{"compound": "D022 Al₃Nb", "method": "HSE12s", "density of electronic states g(E) within roughly 0.4 eV on either side of the Fermi level [states/eV per atom]": 0.127}
{"compound": "In2BiO5", "space_group": "C2/c", "system": "(100) surface, 10.3 Å film", "method": "DFT (r2SCAN)", "remark": "doubtful: the cells may differ in a second way, such as a distortion that only some of them made, so their differences needn't come from the stated change", "surface energy γ [J/m^2]": 1.2}
{"compound": "NbPO₅", "space_group": "P4/nmm", "method": "DFT (PBEsol)", "calculated max. energy gap near E_F [eV]": 3.271, "calculated E_LUMO − E_HOMO [eV]": 3.271}
{"compound": "AuPdLaCa", "space_group": "F-43m", "system": "(110) surface, film thickness 10.2 Å", "method": "HSEsol+SOC", "density of electronic states g(E) within roughly 0.2 eV on either side of the Fermi level [states/eV per atom]": 0.614}
{"compound": "WLa₂N₄", "space_group": "Fddd", "system": "(010) surface, film thickness 13.3 Å", "method": "hybrid DFT (HSE06)", "calculated E_g^dir [eV]": 2.200}
{"compound": "GeBi2Te4", "space_group": "R-3m", "system": "Ca substituting for Bi, 25% Ca", "method": "hybrid DFT (HSE06)", "calculated max. energy gap near E_F [eV]": 0.811, "calculated E_LUMO − E_HOMO [eV]": 0.000, "experiment": "undoped GeBi2Te4 (R-3m): band gap 0.18 eV"}
{"compound": "SnTl₂O₃", "space_group": "Pnma", "system": "neutral Li interstitial defect, 48 atoms per supercell, pure elements as reference", "method": "DFT (PBEsol)", "E_form [eV]": -0.8}
{"compound": "Ba2AgAuSb2", "space_group": "P-6m2", "system": "Ge substituting for Sb (next to 3 Ag), 1 in 8", "method": "r2SCAN+SOC", "density of electronic states g(E) within roughly 0.4 eV on either side of the Fermi level [states/eV per atom]": 0.226}